DFT results

| Compound | Space group | Theory | Remark | Mixing energy relative to AlAs and AlP in the P63mc structure [meV atom⁻¹] |
|---|---|---|---|---|
| ordered AlAs0.75P0.25 | Cm, no. 8 | r²SCAN | doubtful: it includes the strain energy of another functional's geometry | 5.532 |
| ordered AlAs0.5P0.5 | Pmc2_1, no. 26 | PET-OMat-S (machine-learned potential) | - | 3.314 |